UPt3 intermetallic in P63/mmc
functional: the free ion's multiplets
free-ion μ_eff of the f ion at room temperature: 3.7 Bohr magnetons

YbSn in P4/mmm
functional: the free ion's multiplets
free-ion μ_eff of the f ion at room temperature: 0.00 Bohr magnetons

potassium holmium copper selenide (KHo2CuSe4) in Cmcm
functional: the free ion's multiplets
free-ion μ_eff of the f ion at room temperature: 10.5 Bohr magnetons